First-principles data

With HSE06, we obtain for a C–Zn defect pair (C_Si–Zn_Si) in diamond cubic silicon (space group #227) (total magnetic moment 2 μB for q = 0 and 1 μB for q = -1) (remark: the spin is unsure; such energies were too low in their lab check) a vertical transition energy for radiative electron capture, initial charge state 0 of 0.63 eV, an E_opt (vertical), electron photoionization to the conduction band from charge -1 of 0.93 eV, a vertical luminescence energy for valence-band hole capture, initial defect charge -1 of 0.21 eV and a Franck-Condon photoionization energy for hole release from charge 0 of 0.51 eV.
Calculations on a Mn dopant on a Si site (Mn_Si) in 4H-silicon carbide (space group #186) (quasi-cubic Si site, spin moment 3 μB in charge state 0 and 4 μB in charge state -1) with DD-r2SCAN (remark: such values missed their lab check) yield a vertical transition energy for radiative electron capture, initial charge state 0 of 1.46 eV, an E_opt (vertical), electron photoionization to the conduction band from charge -1 of 2.17 eV, a vertical luminescence energy for valence-band hole capture, initial defect charge -1 of 1.33 eV and a Franck-Condon photoionization energy for hole release from charge 0 of 2.04 eV.